DFT results

Formula	Symmetry	System	Method	Remark	Result
Hf2SnS4Se2	P3m1	neutral v(S) defect (site 3 of 4), 36-atom supercell, elemental reference states	optB88-vdW	doubtful: it includes the strain energy of another functional's geometry	formation enthalpy 1.41 eV
RuPdO4	-	(010) surface slab, ~10 Å slab cut parallel to {110} of the tetragonal parent structure, with C occupying the outermost O sites	DFT (PBEsol)	-	electronic density of states near the Fermi level (within about 0.2 eV) 0.536 states/eV per atom
CoPtSe4	P2/m	two-dimensional crystal, 2-layer slab	HSE06 hybrid DFT	-	electronic density of states near the Fermi level (within about 0.2 eV) 0.341 states/eV per atom
In3AsSSe2	Pmn21	-	HISS	-	computed min. direct gap 1.407 eV; hole eff. mass (directional harmonic avg.) 1.081 m_0
CaNi3O4	Pm-3n	neutral v(O) defect, 32-atom supercell, elemental reference states	r2SCAN+rVV10	-	formation enthalpy 4.65 eV
LiSrCrF6	P312	-	MS-B86bl	-	maximum atom-resolved spin moment 2.856 Bohr magnetons
Sr2CaPbSe4	P2/m	neutral Pb(Ca) defect, 32-atom supercell, elemental reference states	vdW-DF-cx	doubtful: it includes the strain energy of another functional's geometry	formation enthalpy 3.07 eV
Ag4Pd2InSb	Immm	-	r2SCAN meta-GGA	-	electronic density of states near the Fermi level (within about 0.4 eV) 0.356 states/eV per atom